DFT results

We ran HSE06 on CeThO4 (P-3m1) and found that its computed direct gap E_g^dir is 2.78 eV.

When Ni2ZrSb (nickel zirconium antimonide) (P6_3/mmc) is calculated with r2SCAN, quasi-harmonic to first order, the mean linear thermal expansion coefficient at 300 K from r2SCAN is 11.7 ppm/°C, the mean α_L (r²SCAN, 300–1000 K) is 12.2 ppm/°C, the average Grüneisen parameter at 300 K (r2SCAN) is 2.12, the (∂P/∂T)_V at 300 K (r2SCAN) is 5.37 MPa/K, the r2SCAN a-axis CTE at 300 K is 9.0 ppm/°C and the α_b (300 K, r2SCAN) is 9.0 ppm/°C.

We ran r2SCAN on Zn4Ta3NF20 (C2/m) and found that its magnetization M is 0.00 Bohr magnetons per atom.

When Sr3Al2O6 (strontium aluminum oxide) (I4/mmm) is calculated with r2SCAN, the shear modulus of elasticity is 76 GPa and the modulus of elasticity in tension is 191 GPa.

When Ti2TaMoC4 (titanium tantalum molybdenum carbide) (I-4m2) is calculated with r2SCAN, the volume per atom is 10.4 A^3/atom.

We ran r2SCAN on Ti2TaAu2N2 (titanium tantalum gold nitride) (P6_3/mmc) and found that its shear modulus of elasticity is 72 GPa and its modulus of elasticity in tension is 195 GPa.

We ran r2SCAN+rVV10 on SrFe2OS2 (Pmmn) and found that its computed E_gap is 0.48 eV.

When Mn2Fe3NiSi2 (P42/nnm) is calculated with r2SCAN (remark: the magnetic order is undecided), the magnetization M is 0.86 Bohr magnetons per atom.

We ran r2SCAN on K2Zr6O6N3 (P-31m) and found that its computed E_gap is 0.00 eV.

When pyrochlore Pb2Ru2O7 is calculated with r2SCAN, the computed E_gap is 0.00 eV.

When ZnGa2SnN4 (zinc gallium tin nitride) (Pmn2_1) is calculated with r2SCAN+rVV10, the computed direct gap E_g^dir is 1.22 eV.

We ran r2SCAN on Ni2FeSb (nickel iron antimonide) (P4/nmm) (remark: the magnetic order is undecided) and found that its maximum local magnetic moment is 2.93 Bohr magnetons, its spontaneous magnetization is 0.66 T, its Fermi-level spin polarization magnitude is 13 % and its E(lowest non-FM order) − E(FM) is 3 meV per magnetic atom.

We ran HSEsol on calcite-type AlBO3 (R-3c) and found that its ΔE_f is -2.93 eV/atom.

When Pd3Hg (I4/mmm) is calculated with r2SCAN, the K_0 is 157 GPa.

When the (130) surface of GdTi4C2O4 (Cmcm) is calculated with r2SCAN, the workfunction is 2.40 eV.

We ran HSE06 on Ca2TiO4 (Pbam) and found that its ΔE_f is -3.16 eV/atom.